DFT results

Compound & Case & Method & Remark & Result \\
\hline
initially bare α-Al2O3(1-102), after replacing 8.2 O per nm² by S & reaction O(surface) + 1/2 S2(g) → S(surface) + 1/2 O2(g), lateral cell area of 1.22 nm² & rev-vdW-DF2//r2SCAN+rVV10 & not checked against measurements; a rebuilt layer, which a real surface needn't reach & average reaction energy from zero to this coverage 2.35 eV \\
initially bare (010) surface of α-MoO$_{3}$ after O → 2 Cl exchange at 0.8 O sites per nm² & reaction O(surface) + 2 HCl(g) → 2 Cl(surface) + H2O(g), lateral cell area of 1.29 nm² & rev-vdW-DF2//r2SCAN+rVV10 & not checked against measurements; a rebuilt layer, which a real surface needn't reach; the slab may be too thin & average reaction energy from zero to this coverage 0.60 eV \\
(10$\bar{1}$0) surface of GaN, capped with one OH per top-layer Ga and one H per top-layer N, after uptake of 4.1 HF per nm² & reaction HF(g) → HF(surface, split or whole), lateral cell area of 0.99 nm² & RPBE//r2SCAN+rVV10 & not checked against measurements; a rebuilt layer, which a real surface needn't reach & average reaction energy from zero to this coverage -0.82 eV; coverage-averaged reaction energy, 2.0 nm⁻² → this coverage -0.98 eV \\
7.5 I/nm² adsorbed on the initially bare 4H-SiC (11$\bar{2}$0) surface & reaction HI(g) → I(surface) + 1/2 H2(g), lateral cell area of 1.07 nm² & r2SCAN+rVV10 & this method missed its lab check on metals & average reaction energy from zero to this coverage -1.13 eV \\
initially unpassivated palladium (100) surface with chlorine adsorbed to an areal density of 6.6 atoms/nm² & reaction HCl(g) → Cl(surface) + 1/2 H2(g), lateral cell area of 1.21 nm² & r2SCAN+rVV10 & this method missed its lab check; its electronic state is in doubt; r2SCAN+rVV10's magnetism here may be an artefact & average reaction energy from zero to this coverage -1.15 eV \\
initially unpassivated niobium (110) surface with fluorine adsorbed to an areal density of 13.0 atoms/nm² & reaction F(g) → F(surface), lateral cell area of 0.92 nm² & RPBE//r2SCAN+rVV10 & r2SCAN+rVV10 missed its lab check & average reaction energy from zero to this coverage -5.33 eV \\
initially unpassivated silver (100) surface with oxygen adsorbed to an areal density of 0.8 atoms/nm² & reaction H2O(g) → O(surface) + H2(g), lateral cell area of 1.33 nm² & rev-vdW-DF2//r2SCAN+rVV10 & r2SCAN+rVV10 missed its lab check & average reaction energy from zero to this coverage 1.63 eV \\
initially unpassivated ruthenium (10$\bar{1}$0) surface with fluorine adsorbed to an areal density of 26.2 atoms/nm² & reaction HF(g) → F(surface) + 1/2 H2(g), lateral cell area of 0.92 nm² & rev-vdW-DF2//r2SCAN+rVV10 & r2SCAN+rVV10 missed its lab check; a rebuilt layer, which a real surface needn't reach; its electronic state is in doubt; r2SCAN+rVV10's magnetism here may be an artefact & average reaction energy from zero to this coverage 0.29 eV \\
initially bare rutile GeO2(110), after replacing 3.7 O per nm² by S & reaction O(surface) + H2S(g) → S(surface) + H2O(g), lateral cell area of 1.07 nm² & RPBE//r2SCAN+rVV10 & not checked against measurements; a rebuilt layer, which a real surface needn't reach; sensitive to the slab's thickness & average reaction energy from zero to this coverage 0.04 eV; coverage-averaged reaction energy, 2.8 nm⁻² → this coverage -0.58 eV \\
β-Si3N4(10-10) with 4.5 NH2 and 4.5 NH per nm², after replacing 3.0 NH2 per nm² by Cl & reaction NH2(surface) + HCl(g) → Cl(surface) + NH3(g), 1.32 nm² cell & rev-vdW-DF2//r2SCAN+rVV10 & not checked against measurements & average reaction energy from zero to this coverage -0.22 eV; coverage-averaged reaction energy, 1.5 nm⁻² → this coverage -0.16 eV \\
initially clean monoclinic WO$_{3}$(001) with 5.5 O per nm² each replaced by 2 F & reaction O(surface) + 2 HF(g) → 2 F(surface) + H2O(g), lateral cell area of 1.08 nm² & HSE06//r2SCAN+rVV10 & not checked against measurements; a rebuilt layer, which a real surface needn't reach & average reaction energy from zero to this coverage -0.41 eV; coverage-averaged reaction energy, 3.7 nm⁻² → this coverage -0.13 eV \\
Br adsorbed on clean ZrN(100), coverage 7.2 nm⁻² & reaction 1/2 Br2(g) → Br(surface), lateral cell area of 0.84 nm² & rev-vdW-DF2//r2SCAN+rVV10 & not checked against measurements & average reaction energy from zero to this coverage -2.37 eV; coverage-averaged reaction energy, 4.8 nm⁻² → this coverage -1.92 eV \\
(2×1) Si(100) with Br on every dimer atom, one each, after 3.4 nm⁻² of the Br is displaced by F & reaction Br(surface) + 1/2 F2(g) → F(surface) + 1/2 Br2(g), lateral cell area of 1.18 nm² & RPBE//r2SCAN+rVV10 & r2SCAN+rVV10 missed its lab check on metals & average reaction energy from zero to this coverage -2.56 eV \\
initially bare NbN(100), after replacing 2.6 N per nm² by 3 F each & reaction N(surface) + 3 HF(g) → 3 F(surface) + NH3(g), 0.78 nm² cell & rev-vdW-DF2//r2SCAN+rVV10 & not checked against measurements & average reaction energy from zero to this coverage -3.14 eV; coverage-averaged reaction energy, 1.3 nm⁻² → this coverage -2.81 eV \\
initially unpassivated rhodium (111) surface with oxygen adsorbed to an areal density of 4.0 atoms/nm² & reaction H2O(g) → O(surface) + H2(g), lateral cell area of 0.75 nm² & r2SCAN+rVV10 & this method missed its lab check; r2SCAN+rVV10's magnetism here may be an artefact & average reaction energy from zero to this coverage 0.21 eV \\
Ir(111) surface with a quarter monolayer of fcc-hollow O ((2×2) ordered) after taking up 23.6 F per nm² & reaction 1/2 F2(g) → F(surface), lateral cell area of 1.02 nm² & rev-vdW-DF2//r2SCAN+rVV10 & r2SCAN+rVV10 missed its lab check; a rebuilt layer, which a real surface needn't reach & average reaction energy from zero to this coverage -1.92 eV; coverage-averaged reaction energy, 15.7 nm⁻² → this coverage -1.73 eV \\
HCl-covered Cu$_{2}$O(111) (7.3 HCl/nm², initially bare) & reaction HCl(g) → HCl(surface, split or whole), lateral cell area of 1.24 nm² & rev-vdW-DF2//r2SCAN+rVV10 & not checked against measurements; a rebuilt layer, which a real surface needn't reach & average reaction energy from zero to this coverage -1.39 eV; coverage-averaged reaction energy, 4.8 nm⁻² → this coverage -0.89 eV \\
initially unpassivated copper (100) surface with fluorine adsorbed to an areal density of 23.7 atoms/nm² & reaction 1/2 F2(g) → F(surface), lateral cell area of 1.01 nm² & r2SCAN+rVV10 & this method missed its lab check; a rebuilt layer, which a real surface needn't reach & average reaction energy from zero to this coverage -2.90 eV; coverage-averaged reaction energy, 15.8 nm⁻² → this coverage -2.71 eV \\
H adsorbed on clean GaAs(110), coverage 11.8 nm⁻² & reaction H(g) → H(surface), lateral cell area of 1.35 nm² & r2SCAN+rVV10 & this method missed its lab check on metals; a rebuilt layer, which a real surface needn't reach & average reaction energy from zero to this coverage -2.37 eV \\
AlN(0001) with 1.0 × 10¹⁴ HCl/cm² adsorbed on an initial termination of 75% Al–NH$_{2}$ and 25% Al–NH$_{3}$ & reaction HCl(g) → HCl(surface, split or whole), lateral cell area of 1.00 nm² & r2SCAN+rVV10 & not checked against measurements; a rebuilt layer, which a real surface needn't reach; the polar slab has an unscreened field & average reaction energy from zero to this coverage -1.46 eV \\
initially bare (100) surface of MgO after O→S exchange of 11.4 per nm² & reaction O(surface) + H2S(g) → S(surface) + H2O(g), lateral cell area of 1.41 nm² & r2SCAN+rVV10 & not checked against measurements; a rebuilt layer, which a real surface needn't reach; the slab may be too thin & average reaction energy from zero to this coverage 0.81 eV; coverage-averaged reaction energy, 8.5 nm⁻² → this coverage 0.74 eV \\
restructured clean m-ZrO$_{2}$(001) after substituting 2 Cl for each of 5.6 O atoms per nm² & reaction O(surface) + Cl2(g) → 2 Cl(surface) + 1/2 O2(g), lateral cell area of 1.07 nm² & HSE06//r2SCAN+rVV10 & not checked against measurements; a rebuilt layer, which a real surface needn't reach & average reaction energy from zero to this coverage -0.49 eV \\
anatase-phase TiO$_{2}$(001) slab, bare at the start, after O → 2 Br replacement at 3.1 O sites per nm² & reaction O(surface) + 2 HBr(g) → 2 Br(surface) + H2O(g), lateral cell area of 1.28 nm² & r2SCAN+rVV10 & not checked against measurements; a rebuilt layer, which a real surface needn't reach; the starting surface has a lower form & coverage-averaged reaction energy, 1.6 nm⁻² → this coverage -1.01 eV \\
initially bare Ge(100), with buckled dimers (p(2×2)), after adsorbing 7.8 Cl per nm² & reaction 1/2 Cl2(g) → Cl(surface), 1.28 nm² cell & rev-vdW-DF2//r2SCAN+rVV10 & r2SCAN+rVV10 missed its lab check on metals; a rebuilt layer, which a real surface needn't reach & average reaction energy from zero to this coverage -1.76 eV; coverage-averaged reaction energy, 6.2 nm⁻² → this coverage -0.99 eV \\